formula  symmetry  method  result
tetragonal V5IrPt4  P4/mmm  r²SCAN  largest local spin moment inside an integration sphere 1.12 μB
monoclinic AgZnGaAl2  P21/m  r²SCAN  interband ε_2 at 0.5 eV 172; interband ε_2 at 0.75 eV 120; interband ε_2 at 1 eV 79; interband ε_2 at 1.25 eV 55; interband ε_2 at 1.5 eV 41; interband ε_2 at 2 eV 24
orthorhombic Fe2RhPt3  Cmmm  r²SCAN  E_form -0.28 eV per atom
K2AgH3  Cmce  HSE  calculated band gap 3.78 eV
tetragonal Ba2InO3Cl  P4/nmm  HSE  calculated band gap 3.40 eV
hexagonal ZnMoN2  P63/mmc  r²SCAN + spin-orbit coupling  E_g (r2SCAN+SOC) 0.48 eV
orthorhombic BaAgGe  Pmma  r²SCAN  L* (CIELAB colour) 69; CIELAB a* -3; b* coordinate in CIELAB colour space -6; metric chroma C*_ab 7
monoclinic LaSe2F  Pm  r²SCAN+rVV10  atomic volume 25.1 Å³ per atom
rhombohedral Ag3NSeO3  R3c  r²SCAN  2p-projected electron count per O site in the occupied bands 4.9; band center ε_2p − E_VBM of occupied O states -4.29 eV
orthorhombic MgPd3Au4  C222  r²SCAN  interband ε_2 at 0.5 eV 69; interband ε_2 at 0.75 eV 34; interband ε_2 at 1 eV 29; interband ε_2 at 1.25 eV 20; interband ε_2 at 1.5 eV 18; interband ε_2 at 2 eV 16
trigonal CrV2Se4S2  P3m1  r²SCAN+rVV10  volume magnetization μ_0M 0.003 T; spin polarization of the density of states at the Fermi level 73 %
Ag3Bi3InSe8  R-3m  r²SCAN+rVV10  modulus of the indium nuclear quadrupole coupling e²Qq/h 13.4 MHz; highest NQR transition frequency for In 2.24 MHz
tetragonal Ba2CaAu4Ga3  P-4m2  r²SCAN  Ba 5d partial density of states at the Fermi level per eV per Ba atom 0.69; Ca 3d partial density of states at the Fermi level per eV per Ca atom 0.43; Au 5d partial density of states at the Fermi level per eV per Au atom 0.094; Ga 4s partial density of states at the Fermi level per eV per Ga atom 0.051; Ga 4p partial density of states at the Fermi level per eV per Ga atom 0.81
monoclinic NaNb13O33  C2/m  r²SCAN  conduction-band effective mass 0.97 m_e
WNi14Zn  P4/mmm  r²SCAN  5d-projected electron count per W site in the occupied bands 5.1; centroid of the occupied W 5d PDOS (E_F = 0) -3.75 eV; 3d-projected electron count per Ni site in the occupied bands 8.8; centroid of the occupied Ni 3d PDOS (E_F = 0) -2.22 eV; 3d-projected electron count per Zn site in the occupied bands 10; centroid of the occupied Zn 3d PDOS (E_F = 0) -7.36 eV
orthorhombic P2S3 (diphosphorus trisulfide)  Pmn21  r²SCAN+rVV10  energy above hull (E_hull) 43 meV/atom; atomisation energy per atom 3.43 eV per atom; ρ_calc 2.12 g/cm³